Computed values

Formula & Space group & System & Method & Remark & Result \\
\hline
elementary step CH$_2$CC* + * → CHCC* + H* on TaSi$_2$(10-12) with Si termination & - & - & harmonic transition-state theory on RPBE//rev-vdW-DF2 & - & log10 of the rate constant of the forward reaction in s⁻¹ at 200 °C 6.4; log10 of the rate constant of the forward reaction in s⁻¹ at 300 °C 7.6; log10 of the rate constant of the forward reaction in s⁻¹ at 400 °C 8.4 \\
polar orthorhombic HfO$_2$ with both Sn substitution (3.12% of cation sites) and uncompensated O-site vacancies (1.56% of O sites) & - & zero stress, single Hf$_{31}$SnO$_{63}$ SQS cell, homogeneous polarization switching with polar and spacer layers interchanged & PBEsol & not checked against measurements; another path to the same state is lower & switching barrier E$_b$ 89.1 meV per formula unit \\
gaseous RhCl2(OH) & - & name: dichloro(hydroxo)rhodium & B2GP-PLYP-D3(BJ)//ωB97X-D3(BJ) & not checked against measurements; a ground state's spin is unsure & AIE 9.59 eV; AEA 3.43 eV \\
Si & Fd-3m, cubic & ordered Sb-for-Si substitution (1 per 16 Si sites), Si$_{15}$Sb (F-43m), uncharged cell, stretched in the [111] direction with all other strains free to relax & PBEsol & - & true stress at 15% tensile strain 16.4 GPa; true stress at 17.5% tensile strain 16.6 GPa; true stress at 20% tensile strain 16.4 GPa; true stress at 22.5% tensile strain 14.9 GPa \\
the gas-phase ion-pair formation e⁻ + IrCl2Br2 → IrCl2Br⁺ + Br⁻ + e⁻ & - & - & B2GP-PLYP-D3(BJ)//ωB97X-D3(BJ) & not checked against measurements; a ground state's spin is unsure & thermochemical threshold E$_{th}$(0 K) 7.95 eV \\
monoclinic HfO$_2$, space group P21/c, doped with gadolinium (6.25% of cation sites) and containing 1.56% compensating oxygen vacancies & - & lattice-matched to the polar phase's (001) plane under +2% biaxial strain, own minimum-energy orientation, cation disorder from a single Hf$_{30}$Gd$_2$O$_{63}$ SQS & r2SCAN & not checked against measurements & one third of the trace of the static dielectric tensor at fixed strain 17.6; out-of-plane static dielectric constant at constant strain, long and twofold axes lying in the film plane 19.7; tr(ε$_∞$)/3 4.48; lowest eigenvalue of the clamped static dielectric tensor 15.1; median principal value of the static relative permittivity tensor, constant strain 17.8; largest principal static dielectric constant at fixed strain 19.8 \\
gaseous ZrCl2(NH2) & - & name: amidodichlorozirconium & binary-encounter-Bethe (BEB) theory on Hartree-Fock orbitals with an ωB97M-V threshold & not checked against measurements; Hartree-Fock's electronic state may differ from DFT's & Maxwellian electron-impact ionization rate coefficient at T$_e$ = 2 eV 5.4e-16 m³/s; Maxwellian electron-impact ionization rate coefficient at T$_e$ = 3 eV 3.5e-15 m³/s; Maxwellian electron-impact ionization rate coefficient at T$_e$ = 5 eV 2e-14 m³/s; Maxwellian electron-impact ionization rate coefficient at T$_e$ = 10 eV 9.7e-14 m³/s \\
RuAl & Pm-3m, cubic & (110)-oriented surface & r2SCAN+rVV10//rev-vdW-DF2 & not checked against measurements & work function Φ 4.83 eV \\
conversion of H$_2$O* + O* to 2 OH* on the Al-terminated Al$_3$Ti(110) slab & - & - & optB88-vdW//rev-vdW-DF2 & not checked against measurements & energy of reaction with all species adsorbed separately -0.19 eV \\
gas-phase dissociative ionization e⁻ + Ni(OMe) → Ni + OCH3⁺ (rearranged) + 2 e⁻ & - & - & CCSD(T)//ωB97X-D3(BJ) & not checked against measurements; spin-contaminated & thermochemical threshold E$_{th}$(0 K) 10.02 eV \\
m-phase (P21/c) ZrO$_2$ containing 6.25 at.% Sr on a cation basis and compensating V_O on 3.12% of the O sites, with Sr successively filling adjacent cation planes parallel to (001) of the polar phase & - & variable-cell relaxation to zero stress, Zr$_{30}$Sr$_2$O$_{62}$ supercell & HSE06 & not checked against measurements & shortest axis of the pseudocubic unit cell 5.190 angstrom; intermediate axis length of the pseudocubic unit cell 5.215 angstrom; pseudocubic long-axis length 5.327 angstrom \\
gas-phase dissociative ionization e⁻ + MoMeF4 → MoF4 + CH3⁺ + 2 e⁻ & - & - & CCSD(T)//ωB97X-D3(BJ) & not checked against measurements & thermochemical threshold E$_{th}$(0 K) 11.70 eV \\
surface reaction CH$_3$C(O)CC(CH$_3$)O* + O* ⟶ CH$_3$C(O)CC(CH$_2$)O* + OH* on the Mo(110) slab & - & - & r2SCAN+rVV10//rev-vdW-DF2 & the same calculation in rev-vdW-DF2 missed its lab check & E$_a$ relative to separately adsorbed reactants 1.26 eV \\
cubic Y$_2$O$_3$ & - & scandium-for-yttrium substitution ($\mathrm{Sc_{Y}}$), site 8a, first coordination shell 6 × O, average site–O distance 2.28 Å & DD-RSH-CAM & this charge state isn't settled & r$_{min}$(Sc–O), charge state q = +2 2.00 angstrom; displacement of Sc from the lattice site in charge state +2 0.34 angstrom; r$_{min}$(Sc–O), charge state q = +1 2.05 angstrom; displacement of Sc from the lattice site in charge state +1 0.15 angstrom; r$_{min}$(Sc–O), charge state q = -2 2.15 angstrom; displacement of Sc from the lattice site in charge state -2 0.23 angstrom \\
P42/nmc tetragonal ZrO$_2$ containing 6.25% lanthanum and 6.25% vanadium on the metal sites & - & fully relaxed, single Zr$_{28}$La$_2$V$_2$O$_{64}$ SQS & HSE06 & not checked against measurements; the tetragonal cell is distorted, and is tetragonal only on average & tr(ε$_∞$)/3 4.73 \\
gaseous Bi(NMe2)2 & - & name: bis(dimethylamido)bismuth & ωB97M-V//ωB97X-D3(BJ) & - & proportion of Bi 6p character in the extra electron's orbital in the optimised anion structure 96 %; root-mean-square radius of the excess electron's orbital at the optimized anion geometry 2.0 angstrom \\